Simulation summary

Compound & Space group & Case & Method & Calculated bandgap energy [eV] & experimental value \\
\hline
monoclinic YAl3O6 & No. 15 & (100)-oriented surface, 9.6 Å slab & hybrid DFT (HSE06) & 4.03 & - \\
Cs2Pt2NiSe4 & Fmmm & - & hybrid DFT (HSE06) & 2.02 & - \\
tetragonal InSnBi & No. 107 & - & DFT (r2SCAN) & 0.00 & - \\
rhombohedral Pd3AuBi6Sb2 & No. 148 & (0001)-oriented surface, 4.0 Å slab & r2SCAN+SOC & 0.00 & - \\
tetragonal VAgAl2 & No. 123 & (110)-oriented surface, 9.7 Å slab & r2SCAN+D3(BJ)-ATM & 0.00 & - \\
tetragonal ScNi2Al2 & No. 129 & (100)-oriented surface, 3.8 Å slab & hybrid DFT (HSE06) & 0.00 & - \\
monoclinic Ca2GaAl2 & No. 12 & - & HSE03 & 0.00 & - \\
rhombohedral PdNi3 & No. 166 & (10-10)-oriented surface, 3.7 Å slab & SOGGA & 0.00 & - \\
Ti2Mo2Rh & I4/mmm & (110) surface, 4.4 Å film & hybrid DFT (HSE06) & 0.00 & - \\
Fe3Ni2Pt4 & Imm2 & - & PBEsol+DMFT & 0.00 & - \\
ZrGa2Al3 & - & slab cut parallel to the (001) plane, film thickness ~12 Å, plane indexed on the ordered lattice, Ge replacing the outermost Al atoms & hybrid DFT (HSE06) & 0.00 & - \\
Pd4AgSn & - & slab cut parallel to the (100) plane, film thickness ~8 Å, plane indexed on the ordered lattice, Cu replacing the outermost Pd atoms & HSE12 & 0.00 & - \\
rhombohedral CoI3 & No. 148 & - & GW (G0W0@r2SCAN) & 1.95 & - \\
cubic Sc2RuIr & No. 225 & - & DFT-PBEsol & 0.00 & - \\
Ga2Si2O7 & P21/c & (010) surface, 4.7 Å film & GW (G0W0@r2SCAN) & 6.14 & - \\
FrAgSnCl5F & P1 & - & HISS & 4.49 & - \\
Sb2Se3 & P21/m & (010) surface, 6.0 Å film & hybrid DFT (HSE06) & 1.55 & bulk Sb2Se3 (phase not stated): band gap = 1.2 eV (direct, approximate value) \\
MgMnP & P4/nmm & - & hybrid DFT (HSE06) & 0.00 & - \\
Ti4SnBiN2 & P-6m2 & (11-20) surface, 6.4 Å film & HSE12 & 0.00 & - \\
tetragonal Sn4SbAs2 & No. 121 & (101)-oriented surface, 10.5 Å slab & hybrid DFT (HSE06) & 0.00 & - \\
monoclinic AgAl & No. 12 & (100)-oriented surface, 12.2 Å slab & hybrid DFT (HSE06) & 0.00 & - \\
tetragonal CaIr2SiGe & No. 107 & (100)-oriented surface, 8.2 Å slab & DFT (r2SCAN) & 0.00 & - \\
monoclinic Li5CuO4 & No. 12 & (100)-oriented surface, 8.9 Å slab & DFT (r2SCAN) & 1.08 & - \\
orthorhombic In2Ga3As2Sb3 & No. 44 & (100)-oriented surface, 8.6 Å slab & hybrid DFT (HSE06) & 1.00 & - \\
Hf5NbRu6 & Immm & (001) surface, 20.3 Å film & DFT-PBEsol & 0.00 & - \\
AgZn2GaS4 & - & slab cut parallel to the (100) plane, t_film ≈ 11 Å, surface ∥ parent {110}_tet, Te replacing the outermost S & hybrid DFT (HSE06) & 1.89 & - \\
Cs2LiIrBr6 & P-3m1 & (11-20) surface, 14.9 Å film & TASK & 2.19 & - \\
monoclinic Na3ScF6 & No. 14 & - & HISS & 10.37 & - \\
monoclinic TiPt3Ag2 & No. 10 & - & hybrid DFT (HSE06) & 0.00 & - \\
orthorhombic La3RhAu & No. 63 & (100)-oriented surface, 8.2 Å slab & hybrid DFT (HSE06) & 0.00 & - \\
tetragonal Ga2GeSe & No. 122 & (110)-oriented surface, 10.1 Å slab & hybrid DFT (HSE06) & 1.28 & - \\
monoclinic Sn5Se6 & No. 12 & - & HISS & 0.00 & - \\